First-principles data

When the type A step edge (close-packed, square-microfaceted) on the titanium-terminated (111) face of titanium mononitride (TiN) (space group #225) (unreconstructed single-layer step, vicinal (335) surface, terrace width 9.5 Å, most stable edge termination in PBEsol at mid-range chemical potentials, lowest-coordinated atom 3-fold N, excess of 1.3 N atoms per period relative to bulk plus terraces) is calculated with PBEsol, the drop in ledge energy per repeat length on geometry optimization is 954 meV, the number of missing neighbors within 2.53 Å per step period, in excess of those of the terraces is 0.00, the period along the step edge is 2.98 Å and the step height h is 2.43 Å.
We ran PBEsol on the [1-10]-oriented step edge on the (110) face of iridium (Ir) (space group #225) (no reconstruction, monolayer-high, from the (3 3 -1) vicinal surface with 5.8 Å wide terraces) and found that its drop in ledge energy per repeat length on geometry optimization is 6 meV, its number of missing neighbors within 3.25 Å per step period, in excess of those of the terraces is 0.00, its period along the step edge is 2.71 Å and its step height h is 1.36 Å.
When the A step (close-packed, with a square microfacet) on the (111) surface of Pt (space group Fm-3m) (unreconstructed, one layer high, from the vicinal (223) surface with terraces 11.2 Å wide) is calculated with PBEsol, the drop in ledge energy per repeat length on geometry optimization is 220 meV, the number of missing neighbors within 3.32 Å per step period, in excess of those of the terraces is 2, the period along the step edge is 2.77 Å and the step height h is 2.26 Å.